Computed values

At the PBE0-D3(BJ)//ωB97X-D3(BJ) level, the gas-phase dissociation CuCl(N2) → CuCl + N2 (remark: not checked against measurements) shows a BDE at 0 K of 1.11 eV.
At the B2GP-PLYP-D3(BJ)//ωB97X-D3(BJ) level, cleavage of the Mn(CO)5–Cl bond in gas-phase MnCl(CO)5 (remark: not checked against measurements) shows a BDE at 0 K of 2.48 eV.
According to PBE0-D3(BJ)//ωB97X-D3(BJ), cleavage of the FeO–Br bond in gas-phase FeOBr (remark: not checked against measurements; the double hybrid and the other functionals disagree) has a BDE at 0 K of 3.44 eV.
At the B2GP-PLYP-D3(BJ)//ωB97X-D3(BJ) level, the gas-phase dissociation GeCl2Br → GeCl2 + Br (remark: not checked against measurements) shows a BDE at 0 K of 1.39 eV.
According to PBE0-D3(BJ)//ωB97X-D3(BJ), the gas-phase dissociation SnMe3(tBu) → SnMe2(tBu) + CH3 (remark: not checked against measurements) has a BDE at 0 K of 2.87 eV.
At the B2GP-PLYP-D3(BJ)//ωB97X-D3(BJ) level, the gas-phase dissociation SiEt3 → SiEt2 + C2H5 (remark: not checked against measurements) shows a BDE at 0 K of 2.52 eV.
According to CCSD(T)//ωB97X-D3(BJ), the loss of C2H4 from Ru(C2H4)(CO) to give Ru(CO) in the gas phase (remark: not checked against measurements; some of this molecule's thresholds have a large triples correction; a ground state's spin is unsure) has a BDE at 0 K of 1.64 eV.
According to ωB97M-V//ωB97X-D3(BJ), the gas-phase dissociation SnMe3(O2CH) → SnMe2(O2CH) + CH3 (remark: not checked against measurements) has a BDE at 0 K of 3.00 eV.
According to r2SCAN-D4//ωB97X-D3(BJ), the gas-phase dissociation HfCp2F → HfCpF + Cp (remark: not checked against measurements) has a BDE at 0 K of 4.46 eV.
According to r2SCAN-D4//ωB97X-D3(BJ), the loss of CO from Pt(CO)2(NH3) to give Pt(CO)(NH3) in the gas phase (remark: not checked against measurements) has a BDE at 0 K of 0.92 eV.
At the PBE0-D3(BJ)//ωB97X-D3(BJ) level, the gas-phase dissociation Si(NHtBu)2 → Si(NHtBu) + NHtBu (remark: not checked against measurements) shows a BDE at 0 K of 3.81 eV.
According to B2GP-PLYP-D3(BJ)//ωB97X-D3(BJ), the gas-phase dissociation WMe3 → WMe2 + CH3 (remark: not checked against measurements) has a BDE at 0 K of 3.00 eV.
According to PBE0-D3(BJ)//ωB97X-D3(BJ), the gas-phase dissociation AuCl(CNMe) → Au(CNMe) + Cl (CNMe: methyl isocyanide) (remark: not checked against measurements) has a BDE at 0 K of 4.80 eV.
At the B2GP-PLYP-D3(BJ)//ωB97X-D3(BJ) level, the gas-phase dissociation Si(SH)2 → Si(SH) + SH (remark: not checked against measurements) shows a BDE at 0 K of 3.51 eV.
According to B2GP-PLYP-D3(BJ)//ωB97X-D3(BJ), the gas-phase dissociation CoCp(C2H4) → CoCp + C2H4 (remark: not checked against measurements; spin-contaminated) has a BDE at 0 K of 1.34 eV.
According to r2SCAN-D4//ωB97X-D3(BJ), the gas-phase dissociation Zn(dmae)2 → Zn(dmae) + dmae (dmae: 2-dimethylaminoethoxo) (remark: not checked against measurements) has a BDE at 0 K of 3.85 eV.
According to r2SCAN-D4//ωB97X-D3(BJ), the loss of OH from Re(OH)4 to give Re(OH)3 in the gas phase (remark: not checked against measurements) has a BDE at 0 K of 3.44 eV.
At the CCSD(T)//ωB97X-D3(BJ) level, the gas-phase dissociation GaMe(OH)2 → GaMe(OH) + OH (remark: not checked against measurements) shows a BDE at 0 K of 4.58 eV.
At the CCSD(T)//ωB97X-D3(BJ) level, the gas-phase dissociation GaMeBr → GaMe + Br (remark: not checked against measurements) shows a BDE at 0 K of 2.28 eV.
According to PBE0-D3(BJ)//ωB97X-D3(BJ), cleavage of the Hf(OH)–O bond in gas-phase HfO(OH) (remark: not checked against measurements) has a BDE at 0 K of 7.39 eV.
According to r2SCAN-D4//ωB97X-D3(BJ), cleavage of the MoCl–Cl bond in gas-phase MoCl2 (remark: not checked against measurements) has a BDE at 0 K of 3.96 eV.
According to PBE0-D3(BJ)//ωB97X-D3(BJ), cleavage of the Ru(CO)2–Br bond in gas-phase RuBr(CO)2 (remark: not checked against measurements) has a BDE at 0 K of 3.51 eV.
According to B2GP-PLYP-D3(BJ)//ωB97X-D3(BJ), the gas-phase dissociation XeF2 → XeF + F (remark: not checked against measurements) has a BDE at 0 K of 2.34 eV.
At the ωB97M-V//ωB97X-D3(BJ) level, the gas-phase dissociation GaH3(py) → GaH2(py) + H (py: pyridine) (remark: not checked against measurements) shows a BDE at 0 K of 3.47 eV.